Simulation summary

According to SG4, monoclinic Sb$_3$Al$_2$AsN$_2$P$_2$ (Cm, #8) has a volume of 19.8 Å³ per atom.